First-principles data

Formula, Symmetry, Case, Method, Remark, Result
titanium adatom on the silicon-terminated (010) face of C49-phase TiSi₂, -, "non-reconstructed surface, lowest-γ termination", RPBE, the same calculation in r2SCAN missed its lab check on pure metals' adatoms; its lowest form is Si vacancy plus Ti on Si's site plus 2 × Si adatom; a lower path may exist; this ideal face wouldn't be stable in equilibrium, saddle-point energy relative to the unreconstructed defect (across [100]) 0.28 eV
Al₃Ta intermetallic, "I4/mmm, no. 139", "Taᵢ, TiAl3 prototype, Pearson symbol tI8", GGA-PBEsol, the same calculation in r2SCAN missed its lab check on diffusion in compounds; its lowest form is Ta on Al's site plus Al interstitial, saddle-point energy relative to the unreconstructed defect (along c) 0.73 eV